First-principles data

* Ge4S2SeTe [C2/m, #12]: PET-OMat-S (machine-learned potential) atomic volume 22 Å³ per atom
* tetragonal LaSeF: LDA softest optical mode frequency at q = 0 (negative if unstable) 85.54 cm-1
* Ti3Mo2Co [P4/mmm, #123]: EAM (force field) bulk modulus B 154 GPa
* SrLaCuIn [F-43m, #216], using the SrLaAuIn cell parameters: vdW-DF D(E) averaged from about 0.2 eV below to about 0.2 eV above EF 0.805 states/eV per atom, mean Fermi speed 3.801 10⁵ m/s
* MgAu2SiSSe3 [Cm]: GGA-PBEsol me* 0.12 m₀
* CsRbSrCaAs2 [Pmm2, #25]: PBEsol+D3(BJ) (remark: doubtful: it includes the strain energy of another functional's geometry) mixing energy relative to Rb2SrCaAs2 and Cs2SrCaAs2 in the P-4m2 structure 2.819 meV per atom
* Mg2Si2GeO8 [C2, #5]: GGA-PBEsol direction-averaged hole mass mh (harmonic mean) 2.827 m₀, G_Hill 70.96 GPa, Young's modulus E in the Hill approximation 186.9 GPa, Poisson's ratio νH in the Hill approximation 0.317, polycrystalline longitudinal sound velocity 8.023 km s⁻¹
* Rb5AuI4 [I4/mmm], +1.5% biaxial strain in the (001) plane: r²SCAN E_strain 1.932 meV per atom, mean in-plane normal stress in the tension-positive convention 0.401 GPa
* InGa4P2Bi3 [R3m]: r²SCAN D(E) averaged from about 0.2 eV below to about 0.2 eV above EF 0.070 states/eV per atom
* NiAuAgIn [I-4m2]: GGA-PBEsol (remark: doubtful: differences from other cells or methods may come from unequal k-meshes, smearings or other settings; without LO-TO splitting) ω_max(Γ) 177 cm-1
* CaNi2Ge2 [I4/mmm]: TM atomic volume 16 Å³ per atom
* AgInTeSe [P1, #1]: LDA D(E) averaged from about 0.4 eV below to about 0.4 eV above EF 0.401 states/eV per atom, mixing energy relative to AgInSe2 and AgInTe2 in the R-3m structure 12.81 meV per atom
* Y6Pd2LiAg3 [I4mm, #107]: HSE06 ΔHf -0.5 eV/atom
* Cs2Cd2SnTe4 [C2/m, #12], -3% [100] uniaxial strain: LDA E_strain 4.314 meV per atom, σ_uniaxial (tensile > 0) -1.342 GPa
* MgFePt2 [P4/mmm], +0.5% biaxial strain in the (001) plane: EAM (force field) (remark: doubtful: it relaxed to a cell whose proportions differ from the given one's by over 8%; without LO-TO splitting) ω_max(Γ) 261 cm-1
* Lu2AlGaW2O12 [P-3, #147]: GGA-PBEsol ΔHf -2.6 eV/atom
* In3GaAs3P [Pmm2]: r²SCAN calculated band gap 0.3 eV
* open-framework Si (Si24), (010) biaxial strain, ε = +1%: LDA E_strain 2.260 meV per atom, mean in-plane normal stress in the tension-positive convention 1.690 GPa
* SnSi5 [Cmc21]: GGA-PBEsol bulk modulus B 70 GPa
* BaHfN2O8 [C2/m, #12]: DD-r2SCANH calculated band gap 6.8 eV
* MgZnSeS [Cc, #9]: BEEF-vdW atomic volume 24 Å³ per atom
* ordered Sn0.6Si0.3Ge0.1 [R3m, #160], +1% [11-20] uniaxial strain: MACE-MPA-0 (machine-learned potential) softest optical mode frequency at q = 0 (negative if unstable) 25.27 cm-1
* CoB [Pnma, #62], (010) biaxial strain, ε = -3%: HSE06 (remark: without LO-TO splitting) ω_max(Γ) 717 cm-1
* V2PdN [R-3m, #166]: LDA ΔHf -0.9 eV/atom